First-principles data

When Mg2ScNbO6 (No. 146) is calculated with HSE06, the calculated band gap E_g is 5.40 eV.
We ran r²SCAN+U on KNpGeBr6 (No. 163) and found that its K 3p PDOS per atom integrated over occupied states is 6.0, its normalized first moment of the occupied K 3p projected density of states about the VBM is -13.23 eV, its Np 6d PDOS per atom integrated over occupied states is 1.7, its Np 5f PDOS per atom integrated over occupied states is 4.2, its normalized first moment of the occupied Np 5f projected density of states about the VBM is -0.31 eV and its Ge 4s PDOS per atom integrated over occupied states is 2.0.
We ran r2SCAN on Sc5Ge3S (P63/mcm) and found that its mean atomic volume is 19.1 Å³ per atom.
We ran r2SCAN on Ac3Re2O10 (No. 12) and found that its absolute value of the spin moment μ_S at the Re site (SOC included) is 0.15 μB.